[an optimally tuned hybrid (PBE-based)] defect chalcopyrite zinc thiogallate: tuned short-range Hartree–Fock exchange fraction = 29.4 %, spread of the Wannier function used for tuning = 2.07 Å²
[an optimally tuned hybrid (PBE-based)] O6Sr4Zr [R-3c]: tuned short-range Hartree–Fock exchange fraction = 25.7 %, spread of the Wannier function used for tuning = 1.35 Å²
[an optimally tuned hybrid (PBE-based)] AsBeLi [P4/nmm]: tuned short-range Hartree–Fock exchange fraction = 26.8 %, spread of the Wannier function used for tuning = 3.17 Å²
[an optimally tuned hybrid (PBE-based)] tetragonal silver gallium sulfide: tuned short-range Hartree–Fock exchange fraction = 27.3 %, spread of the Wannier function used for tuning = 2.11 Å²
[an optimally tuned hybrid (PBE-based)] AlNOZn [Pmc21]: tuned short-range Hartree–Fock exchange fraction = 26.5 %, spread of the Wannier function used for tuning = 1.43 Å²